DFT results

r2SCAN predicts that the CsCl-type RuAl(110) / about 10 Å of melt-quenched Ti2ON / CsCl-type RuAl(110) junction (ground state among 3 small samples only, first-named layer at the bottom, close-packed rows parallel across the stack) (remark: this method missed its lab check; a learned potential made the glass; the film is partly ordered) has a W_sep (rigid) at the weakest rigid cut of 3.83 J/m², a work of separation after relaxation at the weakest rigid cleavage plane of 1.75 J/m², a rigid work of separation (between the lower RuAl and the Ti2ON) of 4.62 J/m² and a rigid work of separation (between the Ti2ON and the upper RuAl) of 4.97 J/m². r2SCAN gives a nearest-neighbor H_i–V_Ga pair in alpha-gallium mononitride (charge -2, Cs symmetry, local vibrational mode: the 4th highest of 4, mostly of atoms other than the defect's H, in a phonon gap) a mode kinetic energy fraction on N at 1.03 Å from the defect's H of 0.70 and a fractional contribution of the defect's hydrogen atom to the kinetic energy of the mode of 0.05. ωB97M-V/C-PCM//B3LYP-D4 gives the oxidation of the Ge–Si bond in the SiGe cluster model Ge(OH)2F-SiH3 by H2O2 in aqueous solution (explicit solvation by 3 extra waters, 1 molar etchant, oxidation in more than one elementary step) (remark: this method missed its lab check) a ΔG_PC relative to isolated reactants (T = 25 °C) of -422.9 kJ/mol. CCSD(T)//ωB97X-D3(BJ) predicts that the gas-phase dissociative ionization e⁻ + SnMeI3 → SnI3⁺ + CH3 + 2 e⁻ (remark: not checked against measurements) has a 0 K thermochemical threshold energy of 10.29 eV. r2SCAN+rVV10 predicts that aluminum-doped ZrO2 in the polar Pca2_1 phase, Al on 6.25% of cation sites with compensating V_O on 1.56% of O sites (σ = 0, Zr30Al2O63 SQS (one configuration), monodomain, direction 1 = longest axis, direction 3 = +P defined from the fluorite structure) has a clamped-ion component C33 of the elastic tensor of 437 GPa. ωB97X-D3(BJ) gives gaseous ZnEt2(AsH3)⁺ (doublet, cation of: (arsine)diethylzinc) a highest Hirshfeld spin population on one ethyl ligand of 0.72 and a Hirshfeld spin population on the arsine ligand of 0.02. LC-ωPBE-D3(BJ)/SMD//B3LYP-D4 gives the reaction SiH2(OH)-SiH2OH + F⁻ (Si-Si cleavage, aqueous, Si cluster model) (extra explicit waters: 3, etchant: 1 M, mechanism: associative) (remark: this method missed its lab check) a Gibbs free energy barrier at 25 °C (largest rise from the reactants or any preceding minimum) of 85.5 kJ/mol and a log₁₀(k_TST/s⁻¹) per bond (25 °C, [etchant] = 1 M) of -2.2. B3LYP-D4/C-PCM gives the third intermediate in the aqueous cleavage of the Si-N bond of Si(NHSiH3)3-NH2 (a cluster model of silicon nitride) by HF with H3PO4 (3 further explicit waters, etchant at 1 mol/L, its parts already together, associative path; at this point: adduct) an internuclear distance of the scissile Si–N bond to the leaving group of 1.979 Å. RPBE ΔSCF on r2SCAN+rVV10 geometries gives a surface Al atom (bonded to 6 Ni and 4 Al, and to O of the adsorbate; level with the adsorbate-free surface's top heavy atom) beside intact adsorbed hexafluoroacetylacetone (enol) on clean NiAl(110) slab (adsorbate coverage of 1.08 per nm²) (remark: its lab check passed, but had no case like this) an aluminum 2p3/2 core-electron binding energy shift (ΔCEBE) from the same level in the substrate of 0.41 eV. r2SCAN+rVV10 gives polar orthorhombic (Pca2_1) HfO2, Y on 3.12% of cation sites, Gd on 3.12% of cation sites, compensating O vacancies on 1.56% of O sites (unstressed, one Hf30YGdO63 SQS, uniform polarization inversion, polar → tetragonal → reversed polar) (remark: the tetragonal structure is distorted; 4f levels left out) a V_TS per cation of 33.56 Å³ and a calculated band gap (at the transition state) of 4.3 eV. PBE0-D3(BJ)//ωB97X-D3(BJ) gives gaseous HfH4 (name: hafnium tetrahydride) (remark: not checked against measurements) a vertical IE of 10.69 eV, an ionization energy (adiabatic, cation rearranged) of 8.85 eV, a vertical electron affinity (VEA) of 0.32 eV, an AEA of 0.51 eV and an anion VDE of 0.90 eV. r2SCAN-D4//ωB97X-D3(BJ) gives the gas-phase ion-pair formation e⁻ + AlMe(OAc) → Al(OAc)⁺ + CH3⁻ + e⁻ (remark: not checked against measurements) a 0 K thermochemical threshold energy of 9.77 eV. HSE06 predicts that a Si dangling bond (backed by three Si, a centre of the Pb family) near the interface of model 2 of the SiO2/Si(001) interface (in the silicon, 1.3 Å away from interface 2) (remark: one site in one model) has a net spin magnetic moment in charge state +1 of 0.00 μ_B, a length of the shortest bond formed by the Si atom, with Si, in the +1 charge state of 2.271 Å and a partial charge of the silicon atom from intrinsic atomic orbitals, charge state +1 of 0.20 e. optB88-vdW//rev-vdW-DF2 gives CN/RhSi(011) adlayer system with Si termination (MnP-type, b < a < c) (slab area 1.58 × 10⁻¹⁴ cm² per cell) (remark: not checked against measurements; the surface itself rearranges; at best metastable in rev-vdW-DF2) an adlayer formation energy per adsorbate at 11.4 nm⁻², from CH4(g), NH3(g) and H2(g) of 2.92 eV. rev-vdW-DF2//r2SCAN+rVV10 predicts that the reaction O-H* + SiPh(OMe)3 → O-SiPh(OMe)2* + MeOH (first ligand exchange) on hydroxylated m-HfO2(-111) (2.3 terminal OH nm⁻², 2.3 bridging OH nm⁻²) (slab model with a 1.31 nm² lateral cell) (remark: r2SCAN+rVV10 missed its lab check on barriers; a higher saddle may lie on the way; the saddle covers only a later part of the step) has an activation energy relative to the initial point of the path of 0.67 eV, a transition-state energy relative to the separated reactants of -1.27 eV, a reverse barrier height with respect to the products in their adsorbed state of 1.48 eV and an effective energy barrier including the desorption step (largest climb from any state to any later state) of 1.04 eV. r2SCAN gives a Zn atom (bonded to 4 O; 3.56 Å from the defect) at an O vacancy holding one H (charge -1; as H on metal; the missing O was bonded to 2 Ga and 1 Zn; nearest metals Ga at 1.6 Å, Zn at 2.0 Å, In at 3.0 Å, Zn at 3.2 Å and Zn at 3.4 Å) in amorphous indium gallium zinc oxide with an atomic ratio of In:Ga:Zn = 1:1:2 (remark: such values missed their lab check; a learned potential made the glass; it may ionize in a larger cell; metals trap two of the electrons, and in HSE06 such forms are almost never as stable as charge +1; includes a lasting rearrangement of the glass) a nuclear quadrupole coupling constant C_Q of ⁶⁷Zn of -12.6 MHz and a quadrupolar asymmetry parameter η_Q of 0.78. transition-state theory with Eckart tunneling on PW6B95-D3(BJ)//ωB97X-D3(BJ) gives the gas-phase protolysis MoH2Cp2 + CH3OH → MoH2(CH3O)Cp + CpH (remark: the same calculation in ωB97M-V missed its lab check on rates) a log₁₀ of the second-order rate constant (cm³ molecule⁻¹ s⁻¹) in the infinite-pressure limit at 100 °C of -38.5, a log₁₀ of the second-order rate constant (cm³ molecule⁻¹ s⁻¹) in the infinite-pressure limit at 200 °C of -33.4, a log₁₀ of the second-order rate constant (cm³ molecule⁻¹ s⁻¹) in the infinite-pressure limit at 300 °C of -30.1 and a log₁₀ of the second-order rate constant (cm³ molecule⁻¹ s⁻¹) in the infinite-pressure limit at 400 °C of -27.7. transition-state theory on ωB97M-V//r2SCAN+rVV10 gives the reaction Mo(cht)(CO)3 → Mo(cht)(CO)2* + CO (Mo(cht)(CO)3 = tricarbonyl(cycloheptatriene)molybdenum) on AlN(0001), with NH2 on three in four of the top Al atoms and NH3 on the rest (1.00 nm² cell, gas at 10 Pa) (remark: r2SCAN+rVV10 missed its lab check on sticking probabilities; the polar slab has an unscreened field) an Arrhenius E_a of the reaction from the adsorbed state at 250 °C of 1.59 eV, a log10 of the forward rate constant from the adsorbed state (s⁻¹) at 250 °C of -2.5, a log10 of the back-reaction rate constant in s⁻¹ at 250 °C of 5.1 and a log10 of the reaction probability at 250 °C of -13.9. RPBE on r2SCAN geometries gives a Pt_Si center in tungsten silicide (I4/mmm) (remark: not checked against measurements; may not be converged with the cell's size) a solution energy of Pt relative to bulk Pt and bulk Si of 1.68 eV. HSE06-D3(BJ)//r2SCAN+rVV10 gives the etch step (*Si)SiF3 + F(g) → *Si• + SiF4(g) (F• breaking the last Si-Si back bond; once the site has reacted with 2 F2) on Si(100)-(2×1) surface with every surface dimer terminated by one F per atom (periodic surface cell, 1.18 nm² in area) (remark: not checked against measurements) a ΔE_rxn (separated reactants → separated products) of -4.24 eV. r2SCAN predicts that a Si dangling bond (backed by three Si, a centre of the Pb family) near the interface of SiO2 on Si0.75Ge0.25(110) strained to the silicon lattice (0.9 Å into the Si0.75Ge0.25 from interface 1, total charge 0, reaction: Si• + HF → Si-F + H) (remark: one path at one site in one model; the released atom ends up bonded, not free; only H's modes are counted; not checked against measurements) has a ΔZPE of the forward barrier for H of -0.238 eV, a zero-point correction to the forward migration or reaction barrier for ²H of -0.169 eV, a ZPVE correction to the reverse reaction barrier with H of -0.091 eV, a zero-point contribution to the barrier of the back reaction with deuterium of -0.064 eV, a ZPE correction to the reaction energy (H) of -0.148 eV and a ZPE(final state) − ZPE(initial state), D isotope of -0.104 eV. r2SCAN+rVV10 gives SiMe3(NMe2) adsorbed on bare Ge(100), with buckled dimers (p(2×2)) (molecular adsorbate, areal density 0.78 nm⁻²) a net charge of the adsorbed species by Bader partitioning of 0.10 e and a vacuum level shift ΔE_vac due to adsorption of -1.11 eV. transition-state theory on rev-vdW-DF2//r2SCAN+rVV10 predicts that HfCl4 adsorbed on a full inhibitor layer of (dimethylamino)dimethyl(octyl)silane (bound by SiMe2(nOct)(NMe2) → SiC12H28N* + ½ H2; 1.3 per nm²), less one molecule per cell, on Cu (111), bare (1.48 nm² of surface per supercell) (remark: not checked against measurements; with estimated vibrations) has an Arrhenius activation energy of molecular desorption at 250 °C of 1.12 eV, a 150 °C rate constant for desorption as the intact molecule, as log10(k/s⁻¹) of 3.5, a 250 °C rate constant for desorption as the intact molecule, as log10(k/s⁻¹) of 6.0 and a 350 °C rate constant for desorption as the intact molecule, as log10(k/s⁻¹) of 7.8. r2SCAN predicts that off-center Cl on Ta's site in Ta (Im-3m) (remark: not checked against measurements) has a formation energy relative to the most stable Cl site of 0.16 eV.